DFT results

According to r2SCAN on r2SCAN+rVV10 geometries, a Cl atom (in BCl; bonded to B) of reacted BCl3 (split into BCl (on W) and 2 × Cl (on W)) on pristine tungsten (110) substrate (adsorbate coverage of 0.88 per nm²) (remark: other products may be lower) has an initial-state Bader charge of Cl (no core hole) of -0.72 e, an atoms-in-molecules (AIM) charge on Cl with the core vacancy present and its charge counted of -0.08 e and a gain in QTAIM electron population of the adsorbate due to the core hole (exaggerates the charge transfer) of 0.82.